A neutral zirconium-site vacancy (site 1 of 3) in C2Hf4N5Zr3 in P1, #1 (supercell of 42 atoms) was studied in DFT-PBEsol, where its density of electronic states g(E) within roughly 0.4 eV on either side of the Fermi level equals 0.242 states/eV per atom.